Computed values

Au2GaAlSe4 (space group No. 121) by PBEsol+D3(BJ) (remark: without LO-TO splitting) → ω_max(Γ) 365 cm⁻¹
Ga4Al2N3P3 (space group No. 21) by r2SCAN (remark: without LO-TO splitting) → ω_max(Γ) 571 cm⁻¹
Sn3Ge5 (space group P-4m2), +1.5% biaxial strain in the (110) plane by r2SCAN (remark: without LO-TO splitting) → ω_max(Γ) 253 cm⁻¹
In4Al2N3Sb3 (space group P3m1) by MACE-MPA-0 (machine-learned potential) (remark: without LO-TO splitting) → ω_max(Γ) 659 cm⁻¹
LaAgSi (space group No. 109), +2.4% biaxial strain in the (001) plane, other dimensions held by HSE06 (remark: without LO-TO splitting) → ω_max(Γ) 276 cm⁻¹
ScIn2YN4 (space group No. 12) by PBEsol (remark: without LO-TO splitting) → ω_max(Γ) 578 cm⁻¹
TiTa2Ru3 (space group P4/mmm) by PET-OMAD-S (machine-learned potential) (remark: without LO-TO splitting) → ω_max(Γ) 277 cm⁻¹
Mg2SnO4 (space group P-3m1) by PBEsol (remark: without LO-TO splitting) → ω_max(Γ) 719 cm⁻¹
AgCuSb (space group No. 216), -3% biaxial strain in the (001) plane by HSE06 (remark: without LO-TO splitting) → ω_max(Γ) 184 cm⁻¹
beta-HfMo2O8 (space group No. 15), +1% biaxial strain in the (001) plane by HSE06 (remark: doubtful: the cell may not be fully relaxed; without LO-TO splitting) → ω_max(Γ) 1075 cm⁻¹
CsKPdCl4 (space group No. 47), +1.5% biaxial strain in the (001) plane by PBEsol (remark: without LO-TO splitting) → ω_max(Γ) 331 cm⁻¹
Zr2Pt2GaP (space group I-42d) by PBEsol (remark: without LO-TO splitting) → ω_max(Γ) 276 cm⁻¹